DFT results

At the HSE06 level, the neutral Se vacancy (site 1 of 7) in Cd$_{6}$HgSe$_{7}$ (R3m, No. 160) (pure-element reservoirs, 42-atom supercell) (remark: doubtful: it includes the strain energy of another functional's geometry) shows an E$_{f}$ of 3.10 eV. According to HSE06, neutral interstitial Pt in Mg$_{3}$Y$_{3}$PtCuAl (P3, No. 143) (pure-element reservoirs, 27-atom supercell) (remark: doubtful: it includes the strain energy of another functional's geometry) has an E$_{f}$ of -1.26 eV. At the TM level, a neutral Ge-on-Br antisite (5-fold site) in Ba4GeBr4 (C2/m) (27-atom cell, from the pure elements) (remark: doubtful: it includes the strain energy of another functional's geometry) shows an E$_{f}$ of 4.63 eV. According to rVV10, the neutral W vacancy (site 2 of 2) in TaW$_{2}$MoSe$_{8}$ (Cm, No. 8) (pure-element reservoirs, 24-atom supercell) has an E$_{f}$ of 2.82 eV. According to PBEsol, the neutral Al vacancy in TiWMoAl (F-43m, No. 216) (pure-element reservoirs, 32-atom supercell) has an E$_{f}$ of 1.84 eV. According to r²SCAN+SOC, the neutral La vacancy in La$_{2}$Rh$_{3}$Al (R-3m, No. 166) (pure-element reservoirs, 24-atom supercell) has an E$_{f}$ of 2.02 eV. At the PBEsol level, the neutral H vacancy in SrNiH$_{6}$ (R-3m, No. 166) (pure-element reservoirs, 32-atom supercell) (remark: doubtful) shows an E$_{f}$ of 0.86 eV. According to r²SCAN+rVV10, the neutral Sr vacancy (10-fold site) in Sr$_{2}$OTe (P4/nmm, No. 129) (pure-element reservoirs, 32-atom supercell) has an E$_{f}$ of 6.41 eV.